Calculated properties

polar orthorhombic ZrO$_2$, sodium substituting for zirconium (Na$_{Zr}$) by DFT (r2SCAN) → magnitude of the Na displacement from its lattice site for defect charge +1 0.25 angstrom